DFT results

Formula & System & Theory & Remark & Result \\
\hline
the gas-phase silylation InCl3 + SiH2Cl2 → In(SiHCl2)Cl2 + HCl & - & ωB97X-D3(BJ) & - & reaction entropy change ΔS at 298 K and a pressure of 1 bar -2.5 J/(mol K); ZPE contribution to the enthalpy of reaction -5.4 kJ mol⁻¹ \\
gaseous WCl5(NCO) & name: pentachloro(isocyanato)tungsten & ωB97M-V//ωB97X-D3(BJ) & - & cation energy change on optimisation from the neutral molecule's geometry -1.16 eV; negative-ion energy change on relaxing from the neutral's geometry -0.23 eV \\
monoclinic HfO2 & tellurium replacing oxygen (TeO), O site with 4 Hf ligands, mean bond length 2.20 Å, net spin moment 1 μB when the charge is +5 and 0 μB when it is +4, metastable geometry at charge +4 & HSE06 & it has rearranged away from the named sites; one charge is never the lowest (negative U); an unsure charge correction & charge-state transition level (5+/4+) referenced to the VBM 1.15 eV; charge-state transition level (5+/4+) under the CBM 4.57 eV \\
aqueous cleavage of the Sn-O bond of Sn(OH)3-OGa(OH)2(H2O) (a cluster model of an oxide of In, Ga, Zn or Sn, such as IGZO or ITO) by HF & 3 additional explicit H₂O, etchant at 1 mol L⁻¹, path starting with binding of the new group at the metal center & ωB97M-V/C-PCM//B3LYP-D4 & this method missed its lab check; the change with temperature is unreliable; the metal has fewer neighbors than in many solids, so may react far more easily than its film; the metal may hold too few waters; ωB97M-V's barriers on metals are below measured ones; forms with a further bridge, which can be much lower, were left out & common logarithm of the transition-state theory (TST) rate per bond per second in 1 molar etchant at 80 °C 4.5 \\